We ran HSEsol on the (110) cubic CaAg2In surface (space group No. 225) (4.9 Å thick film) and found that its computed bandgap is 0.00 eV.